{"formula": "Ga₃AlO₆", "sg": "#8", "case": "uniaxially strained by -2% along [010]", "xc": "DFT (PBEsol)", "longest distance from Ga to its first shell of neighbours [Å]": 2.046, "mean transverse strain [%]": 0.514}